* amorphous SiO2 film surface with an areal OH density of 4.1/nm², reaction O-[C8H11O2Si]* + Hf(NMe2)4 → O-Hf(NMe2)3* + [C8H11O2Si]NMe2 (Hf(NMe2)4 = tetrakis(dimethylamido)hafnium) at a full inhibitor layer of trimethoxy(phenyl)silane (bound by SiPh(OMe)3 + H* → SiC8H11O2* + CH4O; 2.1 per nm²), slab cell with a surface area of 1.45 nm²: r2SCAN+rVV10 (remark: not checked against measurements; one patch of a glass that a learned potential made; the slab has a lower form) transition-state energy (relative to the separated reactants) 0.47 eV, activation barrier (from the adsorbed state) 1.34 eV, reaction energy (from the separated reactants to the adsorbed products) -0.33 eV, reaction energy (from the separated reactants to the separated products) -0.53 eV